Simulation summary

We ran r2SCAN on Tb4HfAl15 (space group R-3m) and found that its σ_abs/V for a small spherical nanoparticle in water at λ = 400–700 nm is 11 μm²/μm³ and its σ_abs/V for a small spherical nanoparticle in water at λ = 700–1350 nm is 4.4 μm²/μm³.
When C11H11ClNO5Re (space group Pc) is calculated with r²SCAN+rVV10 shifted to the HSE06 gap, the refractive index for 589 nm light polarised at an angle of 15° to the a-axis is 1.83, the index of refraction along b at a wavelength of 589 nm is 1.89 and the principal refractive index at 589 nm (axis inclined 29° to c) is 1.95.
We ran r2SCAN on Zr3Pd2PtZn3 (space group P-62m) and found that its electronic density of states at the Fermi level N(EF) is 0.57 per eV per atom.
We ran r2SCAN on TlAgZrF6 (space group P312) and found that its E_form is -2.92 eV/atom.
When CaSn2F6 (space group C2/c) is calculated with r²SCAN shifted to the HSE06 gap, the refractive index for 589 nm light polarised at an angle of 24° to the a-axis is 1.79, the index of refraction along b at a wavelength of 589 nm is 1.82 and the principal refractive index at 589 nm (axis inclined 11° to c) is 1.89.
When ReRh2Pt2 (space group I4/mmm) is calculated with r2SCAN, the computed E_gap with SO coupling is 0.00 eV.
When Sr2Hg(BO3)2 (space group C2/m) is calculated with HSE06, the computed VBM–CBM gap is 2.95 eV.
When the 237Np Mössbauer effect in Np4PuS10 (space group I4/m) is calculated with r2SCAN, the Np isomer shift relative to NpAl2 is 3 mm/s.
When Hf2ZrMn (space group Cmcm) is calculated with r2SCAN, the mean Hf Bader volume is 20.9 Å³, the mean Zr Bader volume is 19.0 Å³ and the mean Mn Bader volume is 21.7 Å³.
We ran r²SCAN+rVV10 shifted to the HSE06 gap on K2Cr2GeSe6 (space group C2/m) and found that its refractive index in the long-wavelength limit is 2.80, its electronic part of the relative permittivity (εel) is 7.82, its index of refraction n for 589 nm light is 2.89, its birefringence Δn at long wavelengths is 0.477, its birefringence at a wavelength of 589 nm is 0.260 and its photon energy at which the direct absorption coefficient reaches 1 μm⁻¹ is 1.61 eV.
We ran r²SCAN+rVV10 on La4Te7 (space group P-42m) and found that its imaginary part of the interband dielectric function at 3 eV is 9.1 and its imaginary part of the interband dielectric function at 5 eV is 11.
We ran r2SCAN on Zr2AuGe2 (space group P4/mbm) and found that its unsigned quadrupole coupling constant (QCC) of Ge is 52.9 MHz and its Ge NQR frequency ν_NQR (highest line) is 8.81 MHz.
We ran r2SCAN on Zr2CuSb3 (space group P-4m2) (remark: metallic, and in good metals electrons carry most of the heat) and found that its electronic thermal conductivity from the Wiedemann–Franz law at 300 K is 18 W m-1 K-1, its bulk modulus divided by modulus of rigidity is 2.04, its speed of sound (longitudinal) is 4.60 km s⁻¹, its S-wave velocity VS is 2.50 km s⁻¹, its Debye-averaged speed of sound is 2.79 km s⁻¹, its Debye temperature (ΘD) is 296 K and its theoretical minimum κL is 0.68 W m-1 K-1.
When KIn2UBr8 (space group P2/m) is calculated with r²SCAN+rVV10, the U–Br nearest-neighbor distance is 2.76 Å, the In–Br nearest-neighbor distance is 2.84 Å and the K–Br nearest-neighbor distance is 3.21 Å.
We ran r2SCAN on ScRh2IrB (space group P4/mmm) and found that its G-modulus is 113 GPa, its modulus of elasticity is 291 GPa, its Poisson's ratio (μ) is 0.29, its theoretical density is 10.9 g/cm^3, its bulk modulus B is 228 GPa and its elastic anisotropy (universal index) is 0.55.
We ran r²SCAN+U on ZnNiFe4O8 (space group R3m) and found that its bulk modulus divided by modulus of rigidity is 2.56, its speed of sound (longitudinal) is 7.38 km s⁻¹, its S-wave velocity VS is 3.74 km s⁻¹, its Debye-averaged speed of sound is 4.19 km s⁻¹, its Debye temperature (ΘD) is 568 K and its theoretical minimum κL is 1.7 W m-1 K-1.